{"compound": "atomic O on CO-precovered Ru(0001) (7.9 CO/nm²)", "system": "slab area 1.02 × 10⁻¹⁴ cm² per cell", "method": "r²SCAN+rVV10//rev-vdW-DF2", "remark": "the same calculation in rev-vdW-DF2 missed its lab check on clean surfaces", "formation energy relative to H2O(g) and H2(g) [eV]": -0.30, "adsorption energy relative to that on the clean surface (positive = destabilized) [eV]": 0.43}
{"compound": "BH on the (111) surface of rhodium", "method": "r²SCAN+rVV10//rev-vdW-DF2", "remark": "the same calculation in rev-vdW-DF2 missed its lab check; the slab's lower magnetic state isn't used", "formation energy relative to BH3(g) and H2(g) [eV]": -2.10}
{"compound": "F_O in low-density a-InGaZnO4 (5.24 g/cm³)", "system": "in place of an O atom that was bonded to Zn at 2.02 and 2.04 Å and In at 2.22 and 2.23 Å, Fermi level at the bottom of the conduction band, with 1/2 F2 and 1/2 O2 as references", "method": "HSE06", "remark": "a learned potential made the glass; not checked against measurements; one site in one model", "formation energy in charge state +1 [eV]": -0.93, "formation energy in charge state -1 [eV]": 0.10}
{"compound": "OBO on the (110) surface of molybdenum", "method": "r²SCAN+rVV10//rev-vdW-DF2", "remark": "the same calculation in rev-vdW-DF2 missed its lab check", "E_form (ref. H2O(g), BH3(g), H2(g)) [eV]": -3.95}